Simulation summary

Compound, Symmetry, Functional, Result
DyWN2, C2/m, GGA-PBEsol, rise of pressure for each kelvin at fixed volume and 300 K by PBEsol 4.41 MPa/K; absolute value of the mean linear thermal expansion at 300 K by PBEsol 5.8 10⁻⁶/K
Y₂PSe, "I4₁/amd, tetragonal", GGA-PBEsol, rise of pressure for each kelvin at fixed volume and 300 K by PBEsol 2.55 MPa/K; absolute value of the change of pressure for each kelvin at fixed volume and 300 K by PBEsol 2.55 MPa/K
Y2PaNH4, R3m, GGA-PBEsol, rise of pressure for each kelvin at fixed volume and 300 K by PBEsol 2.26 MPa/K; absolute value of the mean linear thermal expansion at 300 K by PBEsol 6.8 10⁻⁶/K
cubic ZrP, -, GGA-PBEsol, rise of pressure for each kelvin at fixed volume and 300 K by PBEsol 3.67 MPa/K
YAlSi (yttrium aluminum silicide), "P6̄m2, hexagonal", GGA-PBEsol, rise of pressure for each kelvin at fixed volume and 300 K by PBEsol 2.85 MPa/K
RbNaO, P4/nmm, GGA-PBEsol, rise of pressure for each kelvin at fixed volume and 300 K by PBEsol 4.16 MPa/K; adiabatic warming under pressure at 300 K by PBEsol 15.4 K/GPa
AlGe3Si6, I-4m2, GGA-PBEsol, rise of pressure for each kelvin at fixed volume and 300 K by PBEsol 0.63 MPa/K
intermetallic Pd₂Cd₂In, "P4/mbm, tetragonal", GGA-PBEsol, rise of pressure for each kelvin at fixed volume and 300 K by PBEsol 3.85 MPa/K